Simulation summary

[r²SCAN] a-InGaZnO₄ obtained at a quenching rate of 3 K ps⁻¹, O atom (bonded to 3 Ga; 2.68 Å from the defect) at an O vacancy holding one H (charge +1; as H on metal; the missing O was bonded to 3 Ga; nearest metals Ga at 1.6 Å, Ga at 2.1 Å, Ga at 2.7 Å, Ga at 2.8 Å and In at 3.3 Å) (remark: not checked against measurements; a learned potential made the glass; includes a lasting rearrangement of the glass; without the cell's charged background, about 0.2 eV higher per unit of positive charge; with the core hole its sign may differ): initial-state O 1s binding-energy shift (relative to its element's mean in the defect-free film) = 0.27 eV, initial-state O 1s binding-energy shift (relative to the same atom without the defect) = 0.06 eV